- BeCu₂SnSeS₃ (P1, #1), under 20 GPa pressure: PET-MAD-S 1.6 (machine-learned potential) lowest Γ-point phonon frequency excluding acoustic modes (imaginary reported as negative) 37.86 cm^-1
- ZrCoZn (Imma): DFT-PBEsol lowest Γ-point phonon frequency excluding acoustic modes (imaginary reported as negative) 32.07 cm^-1
- WCrN (P4/nmm): DFT-HSE06 lowest Γ-point phonon frequency excluding acoustic modes (imaginary reported as negative) 96.27 cm^-1
- Na₃TeF (Pm3̄m, #221), under 6 GPa pressure: r2SCAN+D4 lowest Γ-point phonon frequency excluding acoustic modes (imaginary reported as negative) 143.0 cm^-1, ⟨ε∞⟩ 3.719, polarization-averaged long-wavelength refractive index 1.929, optical anisotropy Δn (ne − no) 0.000
- MoW₂N₆ (C222, #21): DFT-r2SCAN lowest Γ-point phonon frequency excluding acoustic modes (imaginary reported as negative) 24.14 cm^-1
- TiAgAl₆ (P4/mmm, #123): DFT-HSE06 lowest Γ-point phonon frequency excluding acoustic modes (imaginary reported as negative) 31.23 cm^-1
- RuAu3 (Cmmm), on the lattice of RuRh3: BEEF-vdW lowest Γ-point phonon frequency excluding acoustic modes (imaginary reported as negative) 88.28 cm^-1
- Zr₃Au₆Fe₂Co (C2/m, #12): DFT-r2SCAN lowest Γ-point phonon frequency excluding acoustic modes (imaginary reported as negative) 46.34 cm^-1
- NaAuF₂ (P6₃/mmc, #194): DFT-PBEsol lowest Γ-point phonon frequency excluding acoustic modes (imaginary reported as negative) -88.65 cm^-1, optical constant n at 589 nm 2.834, optical constant n at 193 nm 1.458, Im(ñ) at 193 nm 0.719, lowest photon energy hν with α ≥ 10 μm⁻¹ 2.002 eV
- Mg₄Zn₃O₇ (I4/mmm, #139): PET-OMAD-S (machine-learned potential) lowest Γ-point phonon frequency excluding acoustic modes (imaginary reported as negative) 94.52 cm^-1, κl,avg (300 K) 9.344 W m⁻¹ K⁻¹, in-plane (⊥ c) lattice thermal conductivity at 300 K 10.79 W m⁻¹ K⁻¹, average lattice thermal conductivity of the isotopically pure crystal at 300 K 9.519 W m⁻¹ K⁻¹
- CsKPH (P3m1, #156): MACE-MPA-0 (machine-learned potential) lowest Γ-point phonon frequency excluding acoustic modes (imaginary reported as negative) 58.21 cm^-1
- InTi₂C (R3m, #160), lattice parameters set to MgTi₂C values: DFT-HSE06 lowest Γ-point phonon frequency excluding acoustic modes (imaginary reported as negative) 81.46 cm^-1
- KGaSnS₄ (I4̄, #82), under biaxial strain of +0.75% in the (001) plane: DFT-PBEsol lowest Γ-point phonon frequency excluding acoustic modes (imaginary reported as negative) 67.79 cm^-1, ⟨ε∞⟩ 4.897, polarization-averaged long-wavelength refractive index 2.213, optical anisotropy Δn (ne − no) -0.063
- Hf2ZrTa3Cr6 (Cmmm): DFT-r2SCAN lowest Γ-point phonon frequency excluding acoustic modes (imaginary reported as negative) 91.41 cm^-1
- La₂PdSi₃ (Pmm2, #25), under biaxial strain of +2% in the (001) plane: DFT-r2SCAN lowest Γ-point phonon frequency excluding acoustic modes (imaginary reported as negative) 82.39 cm^-1
- GeV₃C₃Sn (Amm2, #38): DFT-PBEsol lowest Γ-point phonon frequency excluding acoustic modes (imaginary reported as negative) 67.19 cm^-1
- rhombohedral aluminum carbide, +3.6% shear, axes [0001] and [112̄0]: DFT-PBEsol lowest Γ-point phonon frequency excluding acoustic modes (imaginary reported as negative) 162.8 cm^-1, ⟨ε∞⟩ 8.127, polarization-averaged long-wavelength refractive index 2.851 [measured: unstrained Al4C3 (R-3m): refractive index 2.7 (at 589 nm, single value)]
- Ba₂LaSbO₆ (R3̄, #148): DFT-PBEsol lowest Γ-point phonon frequency excluding acoustic modes (imaginary reported as negative) 35.78 cm^-1, ⟨ε∞⟩ 4.411, polarization-averaged long-wavelength refractive index 2.100, optical anisotropy Δn (ne − no) -0.029
- Al₄NP₂As (R3m, #160), lattice parameters set to Ga₄NP₂As values: DFT-PBEsol lowest Γ-point phonon frequency excluding acoustic modes (imaginary reported as negative) 67.22 cm^-1
- MgRh₅ (P6̄2m, #189): HSE03 lowest Γ-point phonon frequency excluding acoustic modes (imaginary reported as negative) 124.8 cm^-1
- La2CdSi (Fm-3m): MACE-MPA-0 (machine-learned potential) lowest Γ-point phonon frequency excluding acoustic modes (imaginary reported as negative) 82.45 cm^-1
- CsB3S5 (P1): MACE-MPA-0 (machine-learned potential) lowest Γ-point phonon frequency excluding acoustic modes (imaginary reported as negative) 46.21 cm^-1
- SnSi₃C₂Ge₂ (Pmm2, #25): SevenNet-0 (machine-learned potential) (remark: doubtful: it relaxed to a cell whose proportions differ from the given one's by over 8%) lowest Γ-point phonon frequency excluding acoustic modes (imaginary reported as negative) 57.50 cm^-1
- weberite-type La₃TaO₇ (Cmcm, #63), uniaxial strain ε = -1% along [010]: DFT-r2SCAN lowest Γ-point phonon frequency excluding acoustic modes (imaginary reported as negative) 18.96 cm^-1, ⟨ε∞⟩ 4.490, polarization-averaged long-wavelength refractive index 2.119